Computed values

At the transition-state theory on HSE06-D3(BJ)//r2SCAN+rVV10 with a ωB97M-V cluster correction level, the etch step (*O)3SiBr + HCl(g) → (*O)2SiBrCl + *OH (HCl breaking the Si-O back bond) on α-cristobalite SiO2(101) with 4.9 single silanols per nm² (1.63 nm² cell) (remark: r2SCAN+rVV10 missed its lab check on barriers) shows a log10 k (k in s⁻¹, reaction from the adsorbed state, 25 °C) of -21.2, a log10 k (k in s⁻¹, reaction from the adsorbed state, 250 °C) of -7.0 and a log10 k (k in s⁻¹, reaction from the adsorbed state, 600 °C) of 0.6.